{"formula": "gaseous ReCl4", "xc": "r²SCAN-D4//ωB97X-D3(BJ)", "remark": "strong spin-orbit coupling is left out", "energy of the doublet relative to the quartet [kJ/mol]": 31.2}
{"formula": "gaseous ReBr4", "xc": "r²SCAN-D4//PBE0-D3(BJ)", "remark": "a ground state's spin is unsure", "energy of the doublet relative to the quartet [kJ/mol]": 22.3}
{"formula": "gaseous Co(SiH2Cl)Cl", "xc": "ωB97M-V//ωB97X-D3(BJ)", "energy of the doublet relative to the quartet [kJ/mol]": 21.1}
{"formula": "gaseous IrF5I", "xc": "PBE0-D3(BJ)//ωB97X-D3(BJ)", "remark": "the doublet is spin-contaminated, so the true gap may be twice this; strong spin-orbit coupling is left out", "energy of the doublet relative to the quartet [kJ/mol]": 26.6}
{"formula": "gaseous Co(HCOO)Cp", "xc": "PBE0-D3(BJ)//ωB97X-D3(BJ)", "energy of the doublet relative to the quartet [kJ/mol]": 36.5}
{"formula": "gaseous Mo(Me-amd)3", "case": "Me-amd: N,N'-dimethylacetamidinato", "xc": "ωB97M(2)//PBE0-D3(BJ)", "energy of the doublet relative to the quartet [kJ/mol]": 33.8}
{"formula": "gaseous Ir(CH3CH(CH3)O)F5", "xc": "PW6B95-D3(BJ)//ωB97X-D3(BJ)", "remark": "the doublet is spin-contaminated, so the true gap may be twice this; strong spin-orbit coupling is left out", "energy of the doublet relative to the quartet [kJ/mol]": 32.4}
{"formula": "gaseous Co(iPr-amd)2", "case": "iPr-amd: N,N'-diisopropylacetamidinate", "xc": "PBE0-D3(BJ)", "energy of the doublet relative to the quartet [kJ/mol]": 60.8}
{"formula": "gaseous Co(acac)2", "case": "acac: acetylacetonate", "xc": "r²SCAN-D4//PBE0-D3(BJ)", "energy of the doublet relative to the quartet [kJ/mol]": 17.2}
{"formula": "gaseous Ir(CH3O)F5", "xc": "ωB97M-V//ωB97X-D3(BJ)", "remark": "the doublet is spin-contaminated, so the true gap may be twice this; strong spin-orbit coupling is left out", "energy of the doublet relative to the quartet [kJ/mol]": 34.4}
{"formula": "gaseous RhI2", "xc": "ωB97M(2)//PBE0-D3(BJ)", "remark": "a ground state's spin is unsure", "energy of the doublet relative to the quartet [kJ/mol]": 3.9}
{"formula": "gaseous RhCl2", "xc": "PBE0-D3(BJ)//ωB97X-D3(BJ)", "remark": "the doublet is spin-contaminated, so the true gap may be twice this", "energy of the doublet relative to the quartet [kJ/mol]": 37.6}
{"formula": "gaseous Ir(HCOO)F5", "xc": "r²SCAN-D4//ωB97X-D3(BJ)", "remark": "the doublet is spin-contaminated, so the true gap may be twice this; strong spin-orbit coupling is left out", "energy of the doublet relative to the quartet [kJ/mol]": 8.4}
{"formula": "gaseous Co(NH2NH)(tmeda)Cl", "case": "tmeda: tetramethylethylenediamine", "xc": "PW6B95-D3(BJ)//ωB97X-D3(BJ)", "energy of the doublet relative to the quartet [kJ/mol]": 28.7}
{"formula": "gaseous Co(NH2NH)Cl", "xc": "r²SCAN-D4//ωB97X-D3(BJ)", "energy of the doublet relative to the quartet [kJ/mol]": 15.0}